BaGeSi3O9 (#188), (11-20) face, against: GaN by band alignment (HSE06, as a correction to r2SCAN+rVV10) -> HSE06 CBO vs. GaN -0.14 eV, E_v(GaN) − E_v at the HSE06 level 2.95 eV, minimum band offset relative to GaN (HSE06) -0.14 eV